DFT results

SnGe2Si3N8 [Pm], at 10 GPa
functional: HSE06@PBE
theoretical band gap Eg: 4.2 eV